DFT results

formula & system & functional & remark & result \\
\hline
the gas-phase dissociative ionization e⁻ + ScOBr → ScO + Br⁺ + 2 e⁻ & - & B2GP-PLYP-D3(BJ)//ωB97X-D3(BJ) & not checked against measurements & 0 K thermochemical limit for the reaction 15.81 eV \\
dimerized Si(100)-(2×1) surface saturated with one H atom per dimer atom & reaction Si-H* + Ru(EtCp)(dmpd) → Si-Ru(EtCp)* + Hdmpd (Ru(EtCp)(dmpd) = (2,4-dimethylpentadienyl)(ethylcyclopentadienyl)ruthenium), A = 1.18 nm², P = 10 Pa & transition-state theory on rev-vdW-DF2//r²SCAN+rVV10 & not checked against measurements & Arrhenius desorption energy E_des of the gaseous product, T = 250 °C 1.52 eV; log10 k_des (k_des in s⁻¹) for the gaseous product at 250 °C 5.2 \\